Calculated properties

r2SCAN+rVV10 gives the band of the symmetric C-H stretch of CH3 bonded to Si (9 modes per cell) on amorphous SiO2 with 2.1 OSiMe3/nm² and 2.1 OH/nm² (simulation cell of 1.5 nm²) (remark: such values missed their lab check in r2SCAN+rVV10; one small patch, and a learned potential made the glass) a harmonic wave number of the lowest-energy mode in the band of 3009 cm^-1 and an upper end of the band's harmonic frequency range of 3016 cm^-1.
r2SCAN+rVV10 gives the band of the umbrella of CH3 bonded to N (4 modes per cell) at the reacting site after the step Si-H* + HfCp(NMe2)3 → Si-Hf(C5H5)(NMe2)2* + HNMe2 on Si(100)-(2×1), with one H on each dimer atom (1.2 nm² cell) (remark: the product may have lower forms) a harmonic wave number of the lowest-energy mode in the band of 1418 cm^-1 and an upper end of the band's harmonic frequency range of 1448 cm^-1.